AlPtMo3Nb3 [R3, rhombohedral], Zn(Al), on 1 of 4 sublattice sites / HSE06 / density of states within about 0.4 eV of the Fermi energy 0.757 states/eV per atom
Pt3Ba(11-20) [R-3m, rhombohedral], 6.8 Å slab / optPBE-vdW / work function φ 4.08 eV